SrSbO3 in R-3, (11-20) surface by r²SCAN -> ionization energy 5.68 eV
SnTe<sub>3</sub>O<sub>8</sub> in Ia-3 by r2SCAN, without spin-orbit coupling, over all directions -> CBM effective mass 0.91 m0
PbZnO<sub>2</sub> in Cmcm by HSE06 -> heat of formation -1.22 eV per atom
Sn<sub>2</sub>Se<sub>3</sub> in Pnma, temperature: 600, bands: hse06, carriers: electrons, doping: 19 by strained cells' stresses (r2SCAN+rVV10) -> longitudinal elastic stiffness given to AMSET 48 GPa
PbCu<sub>2</sub>WO<sub>6</sub> in Pbca by r2SCAN+U -> cell volume per atom 14.1 Å³/atom
NaCl-type HfC by PBEsol -> room-temperature resistivity 13.3 μΩ cm; vs observed: resistivity = 37 μΩ cm (298 K)
Pb<sub>2</sub>MoO<sub>4</sub> in P2<sub>1</sub>/c, temperature: 300, mass of: Pb, mass: 69.0 by Boltzmann equation in r2SCAN+U, with Pb's mass set to 69 (remark: without scattering by spins) -> lattice thermal conductivity along the b axis at 300 K (BTE, r2SCAN+U) with the atomic mass of one element modified 2.99 W/mK, κ<sub>L</sub> along c at 300 K (r2SCAN+U BTE, modified mass for one element) 2.98 W/mK
Pa<sub>3</sub>Tc<sub>2</sub>RuSn<sub>3</sub> in P-62m by r2SCAN, from the Fermi surface -> average plasma frequency ω<sub>p</sub> 1.97 eV
BaAg<sub>2</sub>SiS<sub>4</sub> in I-42m by r²SCAN -> magnetization M 0.00 μB per atom
V<sub>4</sub>P<sub>3</sub>S in Pmm2 by r²SCAN -> incompressibility 115 GPa
cubic NiS<sub>2</sub>, gap: own, wavelength: 193, period: 100, width: 30, height: 150 by Meep, on r2SCAN -> extinction ratio of the wire-grid polariser at a wavelength of 193 nm 37.0 dB, pass-axis transmittance of the wire grid at 193 nm 24 %
ScTiO2(BO3) in Cc by r²SCAN -> magnetization M 0.00 μB per atom
Zn<sub>3</sub>BeSe<sub>4</sub> in P-43m by B3LYP -> magnetization M 0.00 μB per atom
Tl2Hg4AlCl9 in P1 by HSEsol -> static k value 12.6
Li<sub>3</sub>La<sub>5</sub>Ti<sub>6</sub>Nb<sub>2</sub>O<sub>26</sub> in P2 by r²SCAN -> ion-clamped dielectric constant 5.02, lowest zone-center optical phonon frequency -35 1/cm, highest optical phonon frequency for q → 0 including the nonanalytic term 917 1/cm
Ti<sub>3</sub>Rh<sub>3</sub>SiP<sub>2</sub> in P-62m, spin-orbit: if heavy by anisotropic Eliashberg theory in r2SCAN -> superconducting transition temperature from anisotropic Eliashberg theory in r2SCAN, including any correction for spin-orbit coupling 5.5 K
calcite-type AlBO<sub>3</sub>, temperature: 300 by r²SCAN -> maximum directional lattice thermal conductivity at 300 K from the Boltzmann transport equation with r2SCAN 45.16 W/mK, isotopically pure average lattice thermal conductivity at 300 K (r2SCAN, BTE) 44.92 W/mK, four-phonon (4ph) share of scattering among the phonons responsible for heat transport at 300 K from the Peierls–Boltzmann equation in r2SCAN 3.3 %, phonon mean-free-path at a normalised accumulated thermal conductivity of 0.5 at 300 K (Peierls–Boltzmann equation, r²SCAN) 36.5 nm, lattice thermal conductivity along the a axis at 300 K from the Boltzmann transport equation with r2SCAN 45.16 W/mK, component of the lattice thermal conductivity tensor along b at 300 K (DFT-r2SCAN, BTE) 45.16 W/mK
Mn<sub>2</sub>VO<sub>6</sub> in P4<sub>2</sub>/mnm by r2SCAN+U -> maximum local magnetic moment 2.72 μB, μ<sub>0M</sub> 0.95 T, energy by which FM order is favored over the best competing order 16 meV per magnetic atom
KCuS2 in C2/c by HSE06 -> calculated direct band gap 2.10 eV
Ge<sub>2</sub>OsTe<sub>2</sub> in P2<sub>1</sub>/c by HSE06 -> calculated E<sub>gap</sub> 0.76 eV
MgCu<sub>2</sub> in P6<sub>3</sub>/mmc by r²SCAN -> plasma frequency anisotropy ω<sub>p</sub>,mid/ω<sub>p</sub>,max along the principal axes 1, flat-surface solar absorptance 16 %, visible light transmission (VLT) at 10 nm film thickness 37 %, −Re(ε)/Im(ε) at a wavelength of 800 nm 4.05, 800 nm reflectivity 92 %, reflectivity difference ΔR between polarisations at λ = 800 nm 0 points
HgS<sub>2</sub> in Pa-3, (210)-oriented surface by r²SCAN -> surface formation energy 0.27 J m-2
Sc2Hf3BP3 in P63/mcm by PBEsol -> cell volume per atom 15.4 Å³/atom
Zn<sub>2</sub>PdO<sub>3</sub> in P4<sub>2</sub>/mmc by r²SCAN -> heat of formation -1.24 eV per atom
Cu<sub>2</sub>SCl in Pmn2<sub>1</sub> by r²SCAN -> minimum ħω_p over polarizations 2.03 eV, plasma frequency anisotropy ω<sub>p</sub>,mid/ω<sub>p</sub>,max along the principal axes 0.64, flat-surface solar absorptance 63 %, visible light transmission (VLT) at 200 nm film thickness 8 %, −Re(ε)/Im(ε) at a wavelength of 555 nm 0.00, 555 nm reflectivity 7 %
Cs2ZnBr4 in Pnma by r2SCAN+rVV10 -> magnetization M 0.00 μB per atom
Na<sub>4</sub>Pd<sub>2</sub>O in I4/mmm, (107)-oriented surface by r²SCAN (remark: perhaps lowered by a distortion) -> surface formation energy 0.47 J m-2
Pt<sub>3</sub>Pb<sub>2</sub>Sb in Cmcm by r2SCAN, intrinsic part, bands filled at 300 K -> σ<sub>SH</sub> (r2SCAN) 604 ħ/e S/cm, r²SCAN intrinsic SHC for a spin current polarized along its flow direction 316 ħ/e S/cm
AlC<sub>2</sub>P in I-42d, temperature: 300, grain: 20 by r²SCAN -> maximum directional lattice thermal conductivity at 300 K from the Boltzmann transport equation with r2SCAN 239.89 W/mK, isotopically pure average lattice thermal conductivity at 300 K (r2SCAN, BTE) 233.87 W/mK, four-phonon (4ph) share of scattering among the phonons responsible for heat transport at 300 K from the Peierls–Boltzmann equation in r2SCAN 1.0 %, phonon mean-free-path at a normalised accumulated thermal conductivity of 0.5 at 300 K (Peierls–Boltzmann equation, r²SCAN) 348.8 nm, lattice thermal conductivity along the a axis at 300 K from the Boltzmann transport equation with r2SCAN 239.89 W/mK, component of the lattice thermal conductivity tensor along b at 300 K (DFT-r2SCAN, BTE) 239.89 W/mK
CsRbIn<sub>2</sub>O<sub>3</sub> in P2<sub>1</sub>3 by r²SCAN -> cell volume per atom 22.1 Å³/atom
ordered Zr<sub>0.5</sub>Ti<sub>0.5</sub>O<sub>2</sub> in P2/c by r²SCAN -> density 4.37 g/cm^3, signed distance to the hull of all other phases (positive above) 50 meV atom⁻¹, cohesive energy E<sub>c</sub> 7.11 eV per atom; vs observed: Zr0.5Ti0.5O2 (orthorhombic, Pbcn): density = 5.15 g/cm³ (theoretical density from unit cell)
BaSrLa<sub>2</sub>O<sub>4</sub> in P4/mmm by r²SCAN -> density 6.55 g/cm^3, signed distance to the hull of all other phases (positive above) 170 meV atom⁻¹, cohesive energy E<sub>c</sub> 5.76 eV per atom, density of states at the Fermi level 0.29 per eV per atom